DFT results

Task: estimate the r2SCAN ΔSCF on r2SCAN+rVV10 geometries result for a surface W atom (bonded to 10 W, and to O of the adsorbate; 0.1 Å above the adsorbate-free surface's top heavy atom; one of 3 alike) beside reacted NO (split into N (on W) and O (on W)) on bare (110)-oriented tungsten surface (adsorbed at a surface density of 0.88 × 10¹⁴ per cm²) (remark: its lab check passed, but had no case like this; other products may be lower).
Answer: core-level W 4f7/2 binding energy (from the Fermi level, calibrated to one measured line) 31.53 eV, core-level W 4f7/2 binding-energy shift (relative to the substrate's own line) 0.14 eV, initial-state part of the W 4f7/2 shift (relative to the substrate's own line) 0.28 eV and final-state (screening) part of the W 4f7/2 shift (relative to the substrate's own line) -0.14 eV